Calculated properties

crystal & case & theory & remark & 0 K thermochemical limit for the reaction [eV] \\
\hline
I atom elimination from AlBrI$_2$ upon gas-phase electron capture to leave the AlBrI⁻ anion & - & B2GP-PLYP-D3(BJ)//ωB97X-D3(BJ) & not checked against measurements & 0.87 \\
the gas-phase dissociative electron attachment e⁻ + MgH(OH) → MgH + OH⁻ & - & CCSD(T)//ωB97X-D3(BJ) & not checked against measurements & 3.04 \\
the gas-phase dissociative ionization e⁻ + tBu-dad → (CH3)3CNCHCNC(CH3)3⁺ + H + 2 e⁻ & parent molecule: 1,4-di-tert-butyl-1,4-diazabutadiene & B2GP-PLYP-D3(BJ)//ωB97X-D3(BJ) & this method's mean absolute error is over its lab check's limit & 9.43 \\
F atom elimination from SiF$_2$(NCO) upon gas-phase electron capture to leave the SiF(NCO)⁻ anion & - & CCSD(T)//ωB97X-D3(BJ) & not checked against measurements & 3.86 \\